Computed values

r2SCAN+rVV10 run on TlAg3TiSe4 [P-43m] finished: nearest neighbours (Ti–Se) = 2.42 Å, nearest neighbours (Ag–Se) = 2.65 Å, nearest neighbours (Tl–Se) = 3.05 Å
r²SCAN run on tetragonal Y2Ir3CuGe4 [P-4m2, #115] finished: width of hyperbolic range = 0.00 eV, mean interband ε2 from 800 to 2500 nm = 44
r²SCAN run on tetragonal NiPdAl2 [P4/mmm, #123] finished: wavelength (dip in reflectance) = 570 nm, reflectance (dip in reflectance) = 26 %
r2SCAN+U run on monoclinic Ba2Co(OH)6 [P21/c, #14] finished: elastic constant (C46) = 2.0 GPa